DFT (PBE) predicts that matlockite (PbFCl) (P4/nmm) has a direction-averaged optical dielectric constant of 4.596, a long-wavelength refractive index n_∞ averaged over polarisation directions of 2.144 and a double refraction (n_e − n_o) of -0.130. Measurements on it find a refractive index of 2.15 (single crystal, at 420 nm).
DFT (PBE) gives ordered Ge1.5Si1.5N4 (R3) (+1% [0001] uniaxial strain, lateral dimensions fixed) a calculated bandgap of 2.70 eV.
DFT (PBEsol) predicts that ordered Cd0.5Mg0.5F2 (Cmmm) has an E_f of -2.83 eV/atom.
rev-vdW-DF2 gives Ge1 O4 Pb3 (Cm) an E_f of -1.21 eV/atom.